{"formula": "adsorbed RuCl2(CO)2 on Ru(0001) with preadsorbed Cl at 5.9 atoms/nm²", "case": "slab area 1.02 × 10⁻¹⁴ cm² per cell", "xc": "rev-vdW-DF2", "shortest adsorbate-surface Ru-Ru bond length [Å]": 2.64, "nearest surface Ru distance from adsorbate Cl [Å]": 2.39, "ruthenium–carbon bond length in the adsorbate [Å]": 1.85, "carbon–oxygen bond length in the adsorbate [Å]": 1.16, "ruthenium–chlorine bond length in the adsorbate [Å]": 2.45}